Calculated properties

1. tetragonal Cu4LaP3 (P4/mmm, No. 123): DFT-r2SCAN interband part of Im ε(ω) at a photon energy of 3 eV 9.2, interband part of Im ε(ω) at a photon energy of 5 eV 9.6
2. tetragonal Ga2IrTi5 (I4/mmm, No. 139): DFT-r2SCAN bulk modulus K 150 GPa